Computed values

Calculations on Zn$_{3}$Mn$_{9}$O$_{16}$ (P$\bar{4}$m2) with r2SCAN+U yield a conduction-band effective mass parallel to the ab plane of 1.0 m₀ and an electron effective mass along c of 4.2 m₀.
Calculations on FeVSe$_{2}$ (P$\bar{4}$m2) with r2SCAN+rVV10 yield a principal EFG component V$_{zz}$ at the Se site of 5.94 ×10²¹ V/m² and an electric field gradient asymmetry η at the selenium nucleus of 0.19.
Calculations on Ba$_{2}$LaPuO$_{6}$ (P2$_{1}$/c) with r2SCAN+U yield an avg. Bader charge (Ba) of 1.57 e, an avg. Bader charge (La) of 2.11 e, an avg. Bader charge (Pu) of 2.57 e and an avg. Bader charge (O) of -1.30 e.
With DFT-r2SCAN, we obtain for Ti$_{2}$Ru$_{3}$Al (P4/mmm) an imaginary part of the dielectric constant due to interband transitions at 0.5 eV of 21, an imaginary part of the dielectric constant due to interband transitions at 0.75 eV of 9.2, an imaginary part of the dielectric constant due to interband transitions at 1 eV of 8.4, an imaginary part of the dielectric constant due to interband transitions at 1.25 eV of 5.4, an imaginary part of the dielectric constant due to interband transitions at 1.5 eV of 13 and an imaginary part of the dielectric constant due to interband transitions at 2 eV of 23.
With r2SCAN+rVV10 shifted to the HSE06 gap, we obtain for Cu$_{3}$TaTe$_{3}$S (R3m) a refractive index n (λ → ∞) of 2.92, a high-frequency dielectric constant ε$_{∞}$ of 8.51, an index of refraction n for 589 nm light of 3.37, a Δn (long-wavelength limit) of 0.140, a birefringence value (Δn) at λ = 589 nm of 0.209 and a direct-transition absorption onset at α = 1 × 10⁴ cm⁻¹ of 2.44 eV.
With DFT-r2SCAN, we obtain for Mn$_{3}$Rh$_{4}$Si (I4/mmm) an enthalpy of formation of -0.62 eV/atom.
Calculations on FeCo$_{2}$ (I4/mmm) with DFT-r2SCAN yield a wavelength at the reflectance minimum of 520 nm and a reflectance at the local minimum of the reflection spectrum of 46 %.
With DFT-r2SCAN, we obtain for Ca$_{2}$AgCuF$_{8}$ (P$\bar{1}$) an electron DOS effective mass of 14 m₀, an effective density of states in the conduction band at 300 K of 1.3e+21 per cm³, a splitting between the lowest CB and the next like-spin CB of 3.76 eV, an energy distance to the bottom of the conduction band of opposite spin of 1.08 eV, an effective mass of holes of 22 m₀ and a valence-band density-of-states effective mass of 10 m₀.
Calculations on MgPd$_{4}$GaAl$_{2}$ (R$\bar{3}$m) with DFT-r2SCAN yield a first-neighbor distance r(Pd–Ga) of 2.58 Å, a first-neighbor distance r(Pd–Al) of 2.63 Å and a first-neighbor distance r(Mg–Pd) of 2.69 Å.
With r2SCAN+rVV10, we obtain for monoclinic AsBa$_4$Cl$_2$Sb (P2/m) a ⟨V$_{Bader}$⟩(Ba) of 30.6 Å³, a ⟨V$_{Bader}$⟩(Sb) of 55.8 Å³, a ⟨V$_{Bader}$⟩(As) of 48.3 Å³ and a ⟨V$_{Bader}$⟩(Cl) of 36.8 Å³.
Calculations on Cs$_{2}$Pb$_{3}$ (C2/c) with r2SCAN + spin-orbit coupling yield a spin splitting of the valence band of 0.00 meV, a linear-in-k valence-band spin-splitting parameter of 0.00 eV Å, a CB spin splitting of 0.00 meV and a spin-splitting parameter α of the conduction band of 0.00 eV Å.
With DFT-r2SCAN, we obtain for Ta5W6Mo (Immm) a reflectance at a wavelength of 450 nm of 51 %, a reflectance at a wavelength of 550 nm of 51 %, a reflectance at a wavelength of 633 nm of 57 % and a reflectance at a wavelength of 650 nm of 59 %.